Simulation summary

CH3NHCH2CH2N(CH3)CH3 on Al-terminated NiAl(100)
functional: rev-vdW-DF2
remark: this method missed its lab check
binding energy to the surface (negative if bound): -2.09 eV
energy of formation from CH4(g), NH3(g) and H2(g): 2.90 eV

amorphous InGaZnO_x (In/Ga/Zn molar ratio 1/3/6), Ga atom (with a share of the trapped electrons; neighbours O at 1.91, 1.93 and 1.96 Å; nearest metal Zn at 2.55 Å; 1.65 Å from the defect) at an O vacancy with one H 2.5 Å away (charge -1; as H on metal; the missing O was bonded to 1 Ga and 2 Zn; the metals nearest to the vacant site are Zn at 1.3 Å, Ga at 1.7 Å, Ga at 2.8 Å, Zn at 2.9 Å and Zn at 3.4 Å)
functional: HSE06 on r²SCAN geometries
remark: such values missed their lab check; a learned potential made the glass; metals trap two of the electrons, and in HSE06 such forms are almost never as stable as charge +1
⁷¹Ga C_Q: -26.5 MHz
EFG asymmetry parameter η: 0.30

(01-12) face of α-AlF3 after addition of one AlF3 formula unit, ligand transfer F* + SiI(CH3)3 → I* + SiF(CH3)3, which hands I to the added Al atom (originally bonded to 5 F), lateral cell area of 1.92 nm²
functional: rev-vdW-DF2//r²SCAN+rVV10
remark: r2SCAN+rVV10 missed its lab check on barriers; a higher saddle may lie on the way; a lower path may exist; the barrier may be largely the molecule's release from another site
reaction barrier with respect to the adsorbed reactant: 1.69 eV
E_TS relative to the separated reactants: 0.82 eV
reverse activation barrier relative to the adsorbed products: 1.39 eV

a-InGaZnO4 obtained at a quenching rate of 270 K ps⁻¹, Zn atom (bonded to 4 O; 3.59 Å from the defect) at an O vacancy (charge +2; the missing O was bonded to 1 In, 1 Ga and 1 Zn; nearest metals Zn at 1.9 Å, In at 2.2 Å, Zn at 2.5 Å, Ga at 3.1 Å and Zn at 3.4 Å)
functional: LAK on r²SCAN geometries
remark: such values missed their lab check; a learned potential made the glass; includes a lasting rearrangement of the glass
electric quadrupole interaction constant C_Q(⁶⁷Zn): -20.3 MHz

bare C54-TiSi2(001), surface Ti atom (bonded to 8 Si, and to N of the adsorbate; 0.1 Å above the adsorbate-free surface's top heavy atom) beside reacted HfCp(NMe2)3 (split into C6H18HfN3 (on Si and Ti) and C5H5 (on Ti)), coverage 0.64 per nm²
functional: r²SCAN ΔSCF on r²SCAN+rVV10 geometries
remark: its lab check passed, but had no case like this; the thin slab distorts; the surface is metastable, as it has a lower form; its calibration, in a metal, may not carry over; other products may be lower
E_B(Ti 2p3/2) (E_F = 0, calibrated to one experimental line): 453.96 eV

O vacancy with added 2 H near the interface of Hf0.5Zr0.5O2/SiO2 on Si(001), 0.1 Å on the Hf0.5Zr0.5O2 side of interface 2, the first interface of SiO2 with Hf0.5Zr0.5O2
functional: hybrid DFT (HSE06)
remark: one site in one model; its depth differs with its charge; this method missed its lab check
isotropic hyperfine coupling constant A_iso of the 29Si nucleus with the most spin density, charge state +1: -783.4 MHz

bilayer of BiTeBr (Te-Bi-Br from the bottom) on BiTeBr (Br-Bi-Te from the bottom) in AcB CaB stacking, atomic planes listed from the bottom, A/B/C for anions and a/b/c for cations
functional: DFT (LDA)
remark: not checked against measurements
vertical distance between the nearest atomic planes of adjacent layers: 2.942 Å
potential step (top vacuum minus bottom vacuum): -56.2 mV
interlayer shear frequency ω_S in the rigid-layer model: 16.0 1/cm
LB mode frequency (rigid-layer approximation): 26.9 1/cm
site-averaged interlayer electrostatic potential difference φ_upper − φ_lower: -55.7 mV

gaseous BMe2(Me-amd), name: (N,N'-dimethylacetamidinato)dimethylborane
functional: binary-encounter-Bethe (BEB) theory on G0W0 levels//ωB97X-D3(BJ)
remark: not checked against measurements
Maxwellian electron-impact ionization rate coefficient at T_e = 2 eV: 6.8e-16 m³/s
Maxwellian electron-impact ionization rate coefficient at T_e = 3 eV: 5.2e-15 m³/s
Maxwellian electron-impact ionization rate coefficient at T_e = 5 eV: 3.3e-14 m³/s
Maxwellian electron-impact ionization rate coefficient at T_e = 10 eV: 1.7e-13 m³/s

mono-H-terminated Ge(100)-(2×1) (one H bonded to each dimer atom), etch step (*Ge)2(*GeH)GeH + H(g) → (*Ge)(*GeH)GeH2 + *Ge• (H• breaking the Ge-Ge back bond), lateral cell area of 1.28 nm²
functional: rev-vdW-DF2//r²SCAN+rVV10
remark: not checked against measurements; its electronic state is in doubt
energy of reaction, separated reactants to product: -1.17 eV

amorphous SiOCN with 11% H (modelled as Si40O40N18C10H14), reaction Si-N + CH3OH → Si-OCH3 + H-N of one molecule with one Si-N bond, at one 1.74 Å bond picked for a low transition state, with the attacked Si bonded to 1 O and 3 N, and the leaving N to 3 Si at angles of 110° and 115° to the bond
functional: r²SCAN on r²SCAN+rVV10 geometries
remark: the same calculation in r2SCAN+rVV10 missed its lab check on reaction energies; the glass is a bond-switching model; the attacked bond doesn't fully break
ΔE_rxn (vs. free molecule + empty glass, negative = favourable): 0.12 eV

sphalerite (ZnS), Hf_{Zn}
functional: DD-RSH-CAM
remark: spin-orbit coupling matters here, and is left out; less sure for a partly filled d or f shell
(2+/1+) charge transition level above the VBM: 2.56 eV
(2+/1+) charge transition level below the CBM: 1.53 eV
(1+/0) charge transition level above the VBM: 3.55 eV
(1+/0) charge transition level below the CBM: 0.54 eV

clean β2(2×4) reconstruction of InAs(001), reaction Zn(C2H5)2(g) → ZnC2H5* + C2H5* (dissociative adsorption; ZnC2H5 goes to the As atom and C2H5 to the In atom) at a threefold atom at the trench's edge and the dimer atom that it bears (bare In and bare As), 2.96 nm² slab cell
functional: HSE06-D3(BJ)//r²SCAN+rVV10
remark: r2SCAN+rVV10 missed its lab check on barriers
activation energy with respect to the adsorbed reactant: 0.42 eV
TS energy vs. separated reactants: -0.84 eV
ΔE‡_rev: 0.58 eV
overall energy barrier (largest rise from any state to a later one): 0.42 eV